Simulation summary

When LuAgOSe (space group Pmn21) is calculated with r2SCAN+rVV10, the formation energy is -2.12 eV per atom.